First-principles data

We ran vdW-DF3-opt2 on Ba<sub>2</sub>CuO<sub>4</sub> (barium copper oxide) (space group I4/mmm, tetragonal) (keeping the Ba<sub>2</sub>AgO<sub>4</sub> lattice) and found that its electronic DOS in a window of about ±0.2 eV centered on the Fermi energy is 0.827 states/eV per atom.